Computed values

Task: estimate the HSE result for V_Ga near the Al₂SiO₅/(0001)-oriented GaN interface (6.1 Å into the GaN from interface 1, the Ga face, (0001), of GaN against Al2SiO5, at a site bonded to 4 N) (remark: one site in one model; the defect moves or rebonds away from this site).
Answer: net spin moment (charge state +4) 1 μB, shortest distance across the vacancy, N-N (charge state +4) 1.42 Å and largest Hirshfeld spin of one atom, on N (charge state +4) 0.42 μB

Q: What does HSE give for an N dangling bond backed by two Si in which S replaces the N, close to the interface of Si₃N₄ and the polar faces of GaN (2.7 Å into the amorphous Si3N4 from interface 1, the Ga face, (0001), of GaN against Si3N4) (remark: one site in one model)?
A: The net spin moment (charge state 0) is 0.00 μB, the length of the S atom's shortest bond, to Si (charge state 0) is 2.053 Å and the intrinsic atomic orbital (IAO) charge of the S atom (charge state 0) is -0.35 e.

Task: estimate the HSE result for a Si vacancy with added H near the interface of pseudomorphic Si0.75Ge0.25 on Si(001) (3.4 Å into the Si from interface 1) (remark: one site in one model).
Answer: net spin moment (charge state -1) 0.00 μB, length of the H atom's shortest bond, to Si (charge state -1) 1.488 Å and intrinsic atomic orbital (IAO) charge of the H atom (charge state -1) -0.08 e

Q: What does HSE give for Au on Si's site with added H near the interface of SiO2 on Si0.75Ge0.25(001) strained to Si (3.6 Å into the Si0.75Ge0.25 from interface 1) (remark: one site in one model)?
A: The net spin moment (charge state -1) is 1 μB and the largest Hirshfeld spin of one atom, on Ge (charge state -1) is 0.20 μB.

Task: estimate the HSE result for Al on Hf's site near the interface of monoclinic HfO2(001) on amorphous SiO2 (0.6 Å into the monoclinic HfO2 from interface 2, at a site bonded to 7 O) (remark: one site in one model).
Answer: net spin moment (charge state +1) 0.00 μB, length of the Al atom's shortest bond, to O (charge state +1) 1.725 Å and intrinsic atomic orbital (IAO) charge of the Al atom (charge state +1) 1.32 e

Task: estimate the HSE result for Si on C's site near the interface of nitrided SiO2 on 4H-SiC(11-20) (6.8 Å into the 4H-SiC from interface 2, at a site bonded to 4 Si) (remark: one site in one model).
Answer: net spin moment (charge state +1) 1 μB, length of the Si atom's shortest bond, to Si (charge state +1) 2.160 Å, intrinsic atomic orbital (IAO) charge of the Si atom (charge state +1) -0.11 e and largest Hirshfeld spin of one atom, on Si (charge state +1) 0.23 μB

Q: What does HSE give for S-decorated O vacancy near the interface of amorphous SiO₂ on amorphous InGaZnO₄ (3.3 Å into the amorphous InGaZnO4 from interface 1) (remark: one site in one model; the passivant doesn't stay bonded at the defect)?
A: The net spin moment (charge state +5) is 1 μB, the length of the S atom's shortest bond, to O (charge state +5) is 1.515 Å, the intrinsic atomic orbital (IAO) charge of the S atom (charge state +5) is 1.29 e and the largest Hirshfeld spin of one atom, on S (charge state +5) is 0.57 μB.

Q: What does HSE give for As on Ga's site with added H near the interface of Al2O3 on As-terminated In0.5Ga0.5As(001) (5.5 Å into the In0.5Ga0.5As from interface 1, the upper As-terminated (001) face of In0.5Ga0.5As against Al2O3) (remark: one site in one model; the passivant doesn't stay bonded at the defect)?
A: The net spin moment (charge state +1) is 0.00 μB.

Q: What does HSE give for interstitial O near the interface of SiO2 on the polar faces of GaN (0.1 Å into the GaN from interface 1, the Ga face, (0001), of GaN against SiO2, bonded to 2 Si at charge 0, bonded to 2 Ga at charge -2) (remark: one site in one model)?
A: The net spin moment (charge state -2) is 0.00 μB, the length of the O atom's shortest bond, to Ga (charge state -2) is 1.858 Å and the intrinsic atomic orbital (IAO) charge of the O atom (charge state -2) is -0.80 e.